{"formula": "hydroxylated α-Al2O3(0001), with 15.3 bridging OH per nm², after adsorbing 4.4 HCl per nm²", "case": "1.37 nm² cell", "xc": "r2SCAN+rVV10", "remark": "from a provisional projection", "ICOHP(H-Cl), mean for added H bonded to 1 Cl [eV]": -6.82, "ICOBI bond index of the H–Cl bonds, averaged over added H with Cl coordination number 1": 0.74}
{"formula": "germanium (Ge)", "sg": "Fd3̄m", "case": "Ge on an interstitial site at the Shockley partial with a 90° angle between Burgers vector and dislocation line, Burgers vector 1/6⟨112⟩, line along ⟨110⟩, glide plane (111), core structure: glide set, with the double-period reconstruction, one defect per 16.1 Å of line", "xc": "HSE06 on r2SCAN geometries", "remark": "not checked against measurements; an electronic state is unsure", "ground-state charge of the core-segregated defect with EF at the middle of the band gap [e]": 0.00, "thermodynamically stable defect charge state in bulk, midgap Fermi level [e]": 0.00, "charge transition level ε(0/-1) at the dislocation core, relative to the bulk VBM [eV]": 0.44, "charge transition level ε(-1/-2) at the dislocation core, relative to the bulk VBM [eV]": 0.55, "bulk defect level (+2/0) above Ev [eV]": 0.34}
{"formula": "Cu₂O(100) with bridging OH at an areal density of 5.6/nm², standing in for copper's native oxide", "case": "Mo(CO)6 adsorbed, 1.43 nm² cell, gas at 10 Pa", "xc": "transition-state theory on HSE06-D3(BJ)//r2SCAN+rVV10", "remark": "not checked against measurements", "common logarithm of the fraction of sites occupied by the intact molecule at equilibrium at 250 °C, disregarding reactions": -7.2}
{"formula": "Si-N bond scission by aqueous HCl in Si(NH₂)₂(OH)-NHSiH₃ (a model cluster for Si3N4)", "case": "3 further explicit waters, etchant at 1 mol/L, its parts already together, associative path", "xc": "r2SCAN-D4/SMD//B3LYP-D4", "remark": "this method missed its lab check", "ΔG of the reactant complex vs. separated reactants (25 °C) [kJ/mol]": -34.0, "ΔG(separated reactants → TS1) for Si-O formation with 3 H transfers at 25 °C [kJ/mol]": 12.5, "G_rel of the 1st intermediate (adduct, T = 25 °C, referenced to separated reactants) [kJ/mol]": -84.1, "ΔG‡ of TS2 (3 H transfers) measured from the separated reactants at 25 °C [kJ/mol]": -7.8, "ΔG(separated reactants → adduct Int2) at 25 °C [kJ/mol]": -51.6, "Gibbs free energy of TS3 (Si-Cl bond formation) relative to the separated reactants at 25 °C [kJ/mol]": 23.9}
{"formula": "rutile TiO₂ with 2 Al_Ti and 1 V_O per 16-f.u. cell", "case": "lowest arrangement found, (110) film strained 50% of the way to the lattice of RuO2, space group Cm, the ideal rutile cell's axes a ≤ b", "xc": "LDA", "remark": "the same calculation in r2SCAN+rVV10 missed its lab check; the rutile cell can't hold a distortion that may lower it; for one orientation of the dopants; the cell is polar, so this may be a frozen ferroelectric's response; r2SCAN+rVV10 missed a lab check of how strain shifts anatase's soft mode; undoped rutile TiO2 comes out much too soft", "soft-mode frequency along the a axis [cm⁻¹]": 87, "soft phonon frequency for polarization along b [cm⁻¹]": 87, "soft-mode wavenumber along c [cm⁻¹]": 87, "relative contribution of the soft mode to the lattice dielectric constant along a": 0.26, "relative weight of the soft mode in the phonon part of the permittivity (E ∥ b)": 0.26, "soft-mode fraction of the ionic dielectric constant along c": 0.10}
{"formula": "a-InZnO (In:Zn = 1:1)", "case": "O atom (bonded to 1 In and 2 Zn at 1.87 to 2.00 Å), defect-free, quenched sample 1", "xc": "r2SCAN with semicore states", "remark": "such values missed their lab check; a learned potential made the glass", "¹⁷O quadrupolar coupling constant C_Q [MHz]": 4.28}
{"formula": "AlN:Dy (33.3 cat%), layered hexagonal structure with the layers fixed flat", "case": "stress-free, one quasi-random Al32Dy16N48 cell", "xc": "LDA", "remark": "not checked against measurements", "cell length a [angstrom]": 3.501, "cell parameter c [angstrom]": 4.498}
{"formula": "Si(100)-(2×1):Cl (one Cl on each dimer atom) with 1.7 Cl per nm² replaced by F", "case": "1.18 nm² cell", "xc": "rev-vdW-DF2//r2SCAN+rVV10", "remark": "r2SCAN+rVV10 missed its lab check on level shifts", "ΔE_vac vs. the unmodified surface (referenced to the potential deep in the slab) [eV]": 0.11}
{"formula": "a-InGaO (In:Ga = 3:1)", "case": "O atom (bonded to 2 In and 2 Ga at 1.85 to 2.60 Å), defect-free, quenched sample 4", "xc": "LAK on r2SCAN geometries", "remark": "such values missed their lab check; a learned potential made the glass", "¹⁷O quadrupolar coupling constant C_Q [MHz]": 2.68}
{"formula": "BN", "sg": "F-43m", "case": "S on N's site, in the growth that favours it most, with chemical potentials relative to the elements of -0.71 eV for S and -2.38 eV for N", "xc": "r2SCAN with HSE06 band edges", "remark": "not converged with the cell's size; not checked against measurements", "ΔEf(q = +1) with the Fermi energy at the VBM [eV]": 1.44, "defect formation energy at mid-gap [eV]": 4.33}
{"formula": "H interstitial defect in amorphous InGaZnO₄, cooling rate = 270 K/ps", "case": "168-atom sample no. 5", "xc": "HSE06 (relaxed in HSE06)", "remark": "a learned potential made the glass; the activation energy is too high, to judge by measurements", "activation energy for long-range migration out of the deepest trap site, charge +1 [eV]": 1.11}
{"formula": "rutile TiO2 with 4 interstitial H and 1 Ti vacancy in 16 formula units", "case": "lowest arrangement found, stress-free, space group C2/m", "xc": "r2SCAN+rVV10", "remark": "not checked against measurements", "calculated energy band gap [eV]": 2.35}